Calculated properties

Q: What does PBEsol+DMFT give for Zr3Ir2RhIn3 (P-62m)?
A: The largest persistent d-electron local moment in the paramagnet is 0.114 Bohr magnetons, the largest instantaneous d-shell moment m_inst is 1.163 Bohr magnetons and the m*/m_band is 1.052.

Task: estimate the r2SCAN+D3(BJ)-ATM result for tellurium on the iodine site in PtBr2I2 (Cmmm) (on 1 of 10 sublattice sites).
Answer: total spin magnetic moment of the cell 1 Bohr magnetons and largest local magnetic moment (spin contribution) 0.503 Bohr magnetons

Q: What does HSE give for the NaCl-type thorium monocarbide (001) surface (10.6 Å thick film) (remark: doubtful)?
A: The work function is 3.09 eV.

Q: What does GGA-PBEsol give for tin on the antimony site in In6P2As3Sb (P-4m2) (on 1 of 4 sublattice sites) (remark: doubtful)?
A: The total spin magnetic moment of the cell is 0.257 Bohr magnetons and the largest local magnetic moment (spin contribution) is 0.048 Bohr magnetons.

Task: estimate the GGA-PBEsol result for TlCrVI6 (P312).
Answer: volume 36.2 Å³ per atom

Q: What does HSE give for the (110) surface of CuIn2Sn2 (C2/c) (11.2 Å film)?
A: The theoretical band gap Eg is 0.00 eV.

Task: estimate the SCAN+rVV10 result for the (100) surface of Cs2MgBr4 (I4/mmm) (10.7 Å film).
Answer: valence band maximum below the vacuum level 5.65 eV

Q: What does DFT-LDA give for a thin film exposing the (110) face of MgSc3Ir2 (≈9-Å-thick layer, indices in the ordered crystal's lattice basis) (remark: doubtful)?
A: The D(E) averaged from about 0.2 eV below to about 0.2 eV above EF is 0.821 states/eV per atom.

Q: What does r²SCAN give for neutral vanadium on the indium site in NbV4In (F-43m) (24-site supercell, all Δμ = 0 relative to the elemental phases)?
A: The energy of formation is -0.02 eV.

Task: estimate the GGA-PBEsol result for the NiAu (100) surface (P4/nmm) (11.3 Å thick film).
Answer: γ_surf 1.67 J/m2

Task: estimate the r²SCAN result for a neutral titanium vacancy (next to 1 Ge and 4 Si) in Ti2V2GeSi (P4mm) (24-site supercell, all Δμ = 0 relative to the elemental phases).
Answer: energy of formation 4.13 eV

Q: What does PET-MAD-S 1.6 (machine-learned potential) give for ordered Mg0.8Cd0.2Te (R3m) (remark: without LO-TO splitting)?
A: The maximum zone-center phonon frequency (no LO-TO splitting) is 290 cm^-1.

Task: estimate the r2SCAN+rVV10 result for La2RhNi8Al (Cmmm).
Answer: D(E) averaged from about 0.4 eV below to about 0.4 eV above EF 0.921 states/eV per atom

Q: What does GGA-PBEsol give for zinc on the silver site (next to 6 Ag and 6 Pt) in Pt2Ag3 (R-3m) (on 1 of 21 sublattice sites)?
A: The energy of substitution is -0.77 eV.

Q: What does HSE give for the (010) surface of In2Al2PSb3 (Cm) (6.6 Å film)?
A: The average nearest-neighbor distance is 2.559 angstrom, the extent of the slab's atomic coordinates along the surface normal is 5.089 angstrom and the shortest interatomic contact is 2.317 angstrom.

Task: estimate the r²SCAN result for the NiAlNO (100) surface (P4/nmm) (3.5 Å thick film).
Answer: valence band maximum below the vacuum level 4.79 eV